Computed values

At the HSE06 on r2SCAN+rVV10 geometries level, a freestanding HfO2 membrane with (110) faces and 4 cation layers, derived from the tetragonal P42/nmc polymorph (orientation given for a 3.6 × 3.6 × 5.2 Å bulk cell, uncapped, in-plane lattice optimized within the film's symmetry, areas referred to the as-cut film) (remark: this method missed its lab check; keeps its phase only while its symmetry is held; the k-mesh can miss a band edge) shows an ionisation potential from the bulk valence band maximum averaged over the two faces of 9.19 eV.